Computed values

Compound  Space group  System  Theory  Remark  Result
ScInGaN3  Cm  -0.8% biaxial strain in the (100) plane  PET-OMAD-S (machine-learned potential)  -  strain energy per atom 1.272 meV per atom; mean in-plane stress σ$_∥$ (positive = tensile) -1.907 GPa
ordered Sn$_{0.2}$Si$_{0.8}$C  R3m  uniaxial strain ε = -0.8% along [0001]  MACE-MPA-0 (machine-learned potential)  -  strain energy per atom 0.958 meV per atom; σ$_{uniaxial}$ (tensile > 0) -3.325 GPa
Sn$_3$S$_4$Se$_2$  P$\bar{3}$m1  +0.75% (0001) biaxial strain  MACE-MPA-0+D3(BJ) (machine-learned potential)  -  strain energy per atom 1.232 meV per atom; mean in-plane stress σ$_∥$ (positive = tensile) 1.091 GPa
rhombohedral antimony  R$\bar{3}$m  +2% (0001) biaxial strain  SevenNet-0 (machine-learned potential)  -  strain energy per atom 4.379 meV per atom; mean in-plane stress σ$_∥$ (positive = tensile) 1.048 GPa
MoSnSe$_4$  -  two-dimensional structure, uniaxial strain of +2.4% in the sheet plane, transverse to the shortest primitive vector  GGA-PBE  doubtful  strain energy per atom 3.016 meV per atom
Hf$_2$PbBaO$_6$  Pmm2  +2.4% strain along the [001] axis, no transverse cell relaxation  GGA-PBE  -  strain energy per atom 5.698 meV per atom; σ$_{uniaxial}$ (tensile > 0) 4.778 GPa
ZnNiLa$_2$S$_6$  R$\bar{3}$  +2% (0001) biaxial strain  SevenNet-0 (machine-learned potential)  -  strain energy per atom 5.229 meV per atom; mean in-plane stress σ$_∥$ (positive = tensile) 2.124 GPa
V$_2$Ti$_3$CN$_4$  R$\bar{3}$m  uniaxial strain ε = -1.2% along [11$\bar{2}$0]  MACE-MPA-0 (machine-learned potential)  -  strain energy per atom 1.226 meV per atom; σ$_{uniaxial}$ (tensile > 0) -3.527 GPa
ZrCd2  I4/mmm  -1.5% biaxial strain in the (001) plane  PET-OMAD-S (machine-learned potential)  -  strain energy per atom 1.233 meV per atom; mean in-plane stress σ$_∥$ (positive = tensile) -0.862 GPa
CuPt-ordered Ga2AsSb  R3m  -3% uniaxial strain along [0001]  r²SCAN  -  strain energy per atom 8.958 meV per atom; σ$_{uniaxial}$ (tensile > 0) -3.623 GPa
SnPb$_4$Te$_5$  C2/m  +1% (100) biaxial strain  GFN1-xTB (tight binding)  -  strain energy per atom 1.839 meV per atom; mean in-plane stress σ$_∥$ (positive = tensile) 0.986 GPa
YScInN3  P3m1  +1.5% biaxial strain in the (0001) plane  PET-OMAD-S (machine-learned potential)  -  strain energy per atom 6.565 meV per atom; mean in-plane stress σ$_∥$ (positive = tensile) 5.432 GPa
ordered W$_{0.5}$Mo$_{0.5}$C  Pmm2  uniaxial strain ε = +0.8% along [010]  SevenNet-0 (machine-learned potential)  -  strain energy per atom 0.658 meV per atom; σ$_{uniaxial}$ (tensile > 0) 2.483 GPa
V$_2$ZnO$_4$  I4$_1$/amd  uniaxial strain ε = +2.4% along [110]  PET-OMat-S (machine-learned potential)  doubtful  strain energy per atom 2.005 meV per atom; σ$_{uniaxial}$ (tensile > 0) 2.390 GPa
ordered Sn$_{0.5}$Ge$_{0.5}$SSe  Pm  uniaxial strain ε = +1.6% along [001]  PBE+D3(BJ)  -  strain energy per atom 1.912 meV per atom; σ$_{uniaxial}$ (tensile > 0) 1.697 GPa
PdCo$_2$  Immm  -1.5% (001) biaxial strain  MEAM (force field)  -  strain energy per atom 7.152 meV per atom; mean in-plane stress σ$_∥$ (positive = tensile) -6.103 GPa
ordered In$_{0.5}$Ga$_{0.25}$Al$_{0.25}$Sb  Cm  +4.5% (001) biaxial strain  r²SCAN  -  strain energy per atom 32.34 meV per atom; mean in-plane stress σ$_∥$ (positive = tensile) 3.421 GPa
Ti$_5$ZrN$_6$  C2/m  +2% (001) biaxial strain  GFN1-xTB (tight binding)  -  strain energy per atom 9.463 meV per atom; mean in-plane stress σ$_∥$ (positive = tensile) 7.541 GPa
Pb$_3$Sn$_3$Si$_2$  P3m1  uniaxial strain ε = -1% along [1$\bar{1}$00]  HSE  doubtful: it includes the strain energy of another functional's geometry  strain energy per atom 1.492 meV per atom
In4GaBi5  R3m  +0.75% biaxial strain in the (0001) plane  PBE+D3(BJ)  -  strain energy per atom 0.897 meV per atom; mean in-plane stress σ$_∥$ (positive = tensile) 0.474 GPa
Ge7Sn  P3m1  +3% biaxial strain in the (0001) plane, other dimensions held  r²SCAN+rVV10  -  strain energy per atom 21.65 meV per atom; mean in-plane stress σ$_∥$ (positive = tensile) 4.463 GPa
Co$_3$Cu  P$\bar{6}$m2  +3.38% shear, axes [1$\bar{1}$00] and [0001]  MACE-MPA-0 (machine-learned potential)  -  strain energy per atom 2.386 meV per atom; shear component of the stress tensor 1.988 GPa
BN  P-6m2  -1.6% biaxial strain in the (0001) plane  DFT-LDA  -  strain energy per atom 16.18 meV per atom; mean in-plane stress σ$_∥$ (positive = tensile) -19.29 GPa
Mo$_2$WNbS$_5$Se$_3$  -  two-dimensional structure, biaxial strain ε$_∥$ = +1%  PET-OMAD-S (machine-learned potential)  -  strain energy per atom 2.686 meV per atom; mean normal membrane stress (tension positive) 1.407 N/m
SnGeSeTe  -  sheet, +1.6% uniaxial strain in its plane, at right angles to a shortest lattice vector, other dimensions held  PET-MAD-S 1.6 (machine-learned potential)  doubtful: it relaxed to a cell whose proportions differ from the given one's by over 8%  strain energy per atom 0.888 meV per atom; uniaxial stress as force per unit width (positive for tension) 0.275 N/m
NbTa$_2$VO$_8$  Cmmm  -3% (010) biaxial strain  GGA-PBEsol  doubtful  strain energy per atom 38.46 meV per atom
NiPtSi  F$\bar{4}$3m  +1.5% (110) biaxial strain  SevenNet-0 (machine-learned potential)  -  strain energy per atom 2.523 meV per atom; mean in-plane stress σ$_∥$ (positive = tensile) 1.782 GPa
BiAuSr  P6$_3$/mmc  +1% (10$\bar{1}$0) biaxial strain  r²SCAN  -  strain energy per atom 1.336 meV per atom; mean in-plane stress σ$_∥$ (positive = tensile) 0.739 GPa
AlGaO$_3$  R3c  -1.5% (10$\bar{1}$0) biaxial strain  GGA-PBEsol  -  strain energy per atom 5.909 meV per atom; mean in-plane stress σ$_∥$ (positive = tensile) -6.683 GPa
AgNa$_4$F$_3$Br$_2$  Immm  uniaxial strain ε = -1% along [010]  PET-MAD-S 1.6+D3(BJ) (machine-learned potential)  -  strain energy per atom 0.342 meV per atom; σ$_{uniaxial}$ (tensile > 0) -0.627 GPa
ordered W$_{0.5}$Mo$_{0.5}$Se$_2$  P$\bar{6}$m2  +2% (0001) biaxial strain  SevenNet-l3i5+D3(BJ) (machine-learned potential)  -  strain energy per atom 10.22 meV per atom; mean in-plane stress σ$_∥$ (positive = tensile) 3.982 GPa
scandium aluminate (ScAlO$_3$)  R32  uniaxial strain ε = +1% along [0001]  GGA-PBEsol  -  strain energy per atom 0.755 meV per atom; σ$_{uniaxial}$ (tensile > 0) 2.564 GPa